crystal; symmetry; functional; remark; enthalpy of mixing ΔH_mix from the Fm-3m end members NbC and NbN [meV atom⁻¹]
C3 N1 Nb4; Pm-3m, cubic; DFT-PBE; doubtful; -17.15
C1 N1 Nb2; P4/mmm, tetragonal; DFT (r2SCAN); doubtful: the cell and its end members may not have kept one structure; -9.247